Simulation summary

At the r²SCAN+rVV10 level, FrPu2Cl6 (C2/m) shows an average electron effective mass of 22.00 mₑ.